Calculated properties

- HfZrNi2Ge4 in P4mm, W substituting for Zr, 1 in 4: PBEsol density of states within about 0.4 eV of the Fermi level 0.615 states/eV per atom
- tetragonal Ba2MgCu3As4 in #115, neutral Cu vacancy (V_Cu) (4-fold site), 30-atom cell: PBEsol density of states within about 0.4 eV of the Fermi level 0.317 states/eV per atom
- monoclinic Sc3Pd2Ge4 in #12, neutral Pd vacancy (V_Pd), 27-atom cell: HSE06 density of states within about 0.4 eV of the Fermi level 0.313 states/eV per atom
- monoclinic HfPd5Cu2 in #12: r2SCAN+SOC density of states within about 0.4 eV of the Fermi level 0.256 states/eV per atom
- ZrNbCAs in P-3m1: r2SCAN density of states within about 0.4 eV of the Fermi level 0.220 states/eV per atom
- 2H-niobium disulphide, Si substitutional on S (Si_S), 1 in 16: rev-vdW-DF2 density of states within about 0.4 eV of the Fermi level 0.486 states/eV per atom
- RuRhZnSn in F-43m, neutral Sn vacancy, 32-atom cell: BEEF-vdW density of states within about 0.4 eV of the Fermi level 0.749 states/eV per atom
- tetragonal Nb8CN4 in #123, O substitutional on C (O_C), 1 in 4: HSEsol density of states within about 0.4 eV of the Fermi level 0.473 states/eV per atom
- trigonal Nb3TiC2Sn2 in #156, As substitutional on Sn (As_Sn) (next to 6 Nb and 6 Sn), 1 in 8: rev-vdW-DF2 density of states within about 0.4 eV of the Fermi level 0.501 states/eV per atom
- triclinic WAl4 in #1, Pb substitutional on W (Pb_W) (11-fold site), 1 in 6: v2-sregTM density of states within about 0.4 eV of the Fermi level 0.296 states/eV per atom
- La2CuO4 in Cmce: r2SCAN+D3(BJ) density of states within about 0.4 eV of the Fermi level 0.137 states/eV per atom
- Nb14VSn in P4/mmm, neutral Nb vacancy (site 2 of 5), 32-atom cell: PBEsol density of states within about 0.4 eV of the Fermi level 1.082 states/eV per atom
- orthorhombic Ba2Pt5Au5 in #47, Ag substitutional on Au (Ag_Au) (6-fold site), 1 in 10: PBEsol density of states within about 0.4 eV of the Fermi level 0.458 states/eV per atom
- ZrCu4Zn in F-43m: r2SCAN-L density of states within about 0.4 eV of the Fermi level 0.365 states/eV per atom
- trigonal Ti3S4Se2 in #156: rVV10 density of states within about 0.4 eV of the Fermi level 0.306 states/eV per atom
- SrAgSi in I-4m2, neutral Sr vacancy (next to 8 Ag and 4 Si), 30-atom cell: HSEsol density of states within about 0.4 eV of the Fermi level 0.453 states/eV per atom